First-principles data

When H_i–H_i in wurtzite AlN (P63mc, hexagonal) (charge -1, spin 1/2, about C3v symmetry) is calculated with DD-PBE0 on HSE06 geometries (remark: this charge is never the stable one), the net spin on all the Al atoms is 0.06 electrons, the net spin on all the H atoms is 0.51 electrons and the net spin on all the N atoms is 0.42 electrons.
When C_O in alpha-Al2O3 (R-3c, rhombohedral) (charge +3, spin 1/2, about C1 symmetry) is calculated with PBEsol on HSE06 geometries, the net spin on all the Al atoms is 0.11 electrons, the net spin on all the C atoms is 0.57 electrons and the net spin on all the O atoms is 0.32 electrons.
When Al on Si's site next to interstitial Cr in diamond cubic Si (Fd-3m) (charge 0, spin 5/2, about C3v symmetry) is calculated with DD-PBE0 on HSE06 geometries, the net spin on all the Al atoms is 0.09 electrons, the net spin on all the Cr atoms is 3.69 electrons and the net spin on all the Si atoms is 1.22 electrons.